Computed values

Calculations on beta-vanadia (-1% (001) biaxial strain) with rev-vdW-DF2 yield an E(ε) − E(0) of 2.084 meV atom⁻¹ and an average in-plane stress (tensile positive) of -2.687 GPa.